Simulation summary

LaAuIn in Pnma / PET-OMAD-S (machine-learned potential) / modulus of rigidity (Hill average) 26.81 GPa / Young's modulus E in the Hill approximation 71.85 GPa / isotropic Poisson ratio (VRH) 0.340 / vL (polycrystal) 3.305 km s⁻¹ / aggregate shear-wave velocity VS 1.628 km s⁻¹ / θD from elastic constants 187.0 K
Ti5B6 in Cmmm, Nb substituting for Ti (site 3 of 3), 1 in 20 / r²SCAN (remark: doubtful: the average over energy may be far from the value at the Fermi level itself, and can even change the other way) / N(E) within ~0.4 eV of EF 0.411 states/eV per atom
SrAsH in P2₁/m, Se substitutional on As (Se(As)), 1 in 16 / vdW-DF-cx / calculated max. energy gap near EF 0.628 eV / calculated energy gap between occupied and unoccupied states 0.000 eV
(101)-oriented AgBiF₄ surface in P4/mmm, 9.8 Å film / vdW-DF3-opt2 / EA 4.43 eV
(001)-oriented Cr₂Al₃ surface in P4₁32, 12.9 Å film / PBEsol (remark: doubtful) / electron work function 4.34 eV
InAl2PSb2 in P3m1, (11-20) surface, 8.5 Å film / HSE06 / average nearest-neighbor distance ⟨dNN⟩ 2.548 angstrom / film thickness (nucleus to nucleus) 7.671 angstrom / minimum nearest-neighbour distance 2.362 angstrom
Hf3ZrS7Se in Pm, Nb substituting for Hf (site 2 of 3), 1 in 6 / r²SCANh / calculated energy gap between occupied and unoccupied states 0.000 eV
SiSn in P3̄m1 / PBEsol / calculated energy gap between occupied and unoccupied states 0.169 eV
TaMoReSe6 in Cm / BEEF-vdW / calculated Eg (direct) 0.925 eV
Mg6In8Ga in R-3, neutral In vacancy (next to 1 Ga, 7 In and 5 Mg), 30-atom cell / PBEsol / N(E) within ~0.4 eV of EF 0.421 states/eV per atom
Ga2AsBi in I-42d, Ge substituting for Bi, 10% Ge / r²SCAN / cell length a 5.974 angstrom / lattice constant c 11.86 angstrom / doped-site bond distance d_avg, averaged over the 4 nearest neighbours 2.463 angstrom
InCoF₆ in R3̄, neutral F monovacancy (V(F)), 32-atom cell / HISS / total spin moment per cell 15 Bohr magnetons / maximum site-projected spin moment 3.394 Bohr magnetons
Hf₃RhCu₂ in P4/mmm / r²SCAN / N(E) within ~0.2 eV of EF 1.011 states/eV per atom
Ag₉Cu in P2/m / PET-OMat-S (machine-learned potential) / modulus of rigidity (Hill average) 21.27 GPa / Young's modulus E in the Hill approximation 59.11 GPa / isotropic Poisson ratio (VRH) 0.390 / vL (polycrystal) 3.437 km s⁻¹ / aggregate shear-wave velocity VS 1.462 km s⁻¹ / θD from elastic constants 190.4 K
(101)-oriented PdSn₄ surface in P4/nbm, 8.5 Å film / HSE06 / N(E) within ~0.2 eV of EF 0.287 states/eV per atom
RhPdAs in P6̄2m / HSE06 (remark: doubtful: it includes the strain energy of another functional's geometry) / heat of formation -0.70 eV atom⁻¹
Cd₄HgS₃Se₂ in Cm, Cu substitutional on Cd (Cu(Cd)) (next to 4 Se), 1 in 12 / r²SCAN0 (remark: doubtful) / total spin moment per cell 0.000 Bohr magnetons / maximum site-projected spin moment 0.000 Bohr magnetons
Pt2Cu5 in C2/c / r²SCAN / heat of formation -0.12 eV atom⁻¹
Ag₆Cu₃AlIn₂ in C2/m / r²SCAN / mean interatomic distance between aluminum and its 12 nearest neighbouring atoms 2.801 angstrom / mean interatomic distance between indium and its 12 nearest neighbouring atoms 2.875 angstrom
(110)-oriented Hf₃ZrC₄ surface in P4/mmm, 4.6 Å film / PBEsol / surface formation energy 2.03 J m⁻²
LaBrI2 in P21/m, neutral La vacancy, 32-atom cell / r²SCAN / total spin moment per cell 3 Bohr magnetons / maximum site-projected spin moment 0.386 Bohr magnetons
CoGaB2O6 in R-3, Sn substituting for Ga, 1 in 4 / HSE06 (remark: doubtful) / calculated max. energy gap near EF 0.870 eV
SrAu₄CuGa₂ in R3̄m, Li substitutional on Cu (Li(Cu)), 1 in 4 / SOGGA (remark: doubtful: it includes the strain energy of another functional's geometry) / energy of substitution -1.12 eV
MgTaRh₂ in P4/mmm, W substitutional on Ta (W(Ta)), 1 in 8 / PBEsol / energy of substitution 0.46 eV